Computed values

## CuSnSbTe₃ (P2₁/m, no. 11)
r2SCAN+rVV10 results
Cu-3d N(E_F) per eV per Cu atom: 0.20
Sn-5s N(E_F) per eV per Sn atom: 0.017
Sn-5p N(E_F) per eV per Sn atom: 0.36
Sb-5s N(E_F) per eV per Sb atom: 0.010
Sb-5p N(E_F) per eV per Sb atom: 0.36
Te-5s N(E_F) per eV per Te atom: 0.022

## Ca₂Cu₂Ga (C2/c, no. 15)
r2SCAN meta-GGA results
Ca-3d N(E_F) per eV per Ca atom: 0.48
Cu-3d N(E_F) per eV per Cu atom: 0.13
Ga-4s N(E_F) per eV per Ga atom: 0.020
Ga-4p N(E_F) per eV per Ga atom: 1.04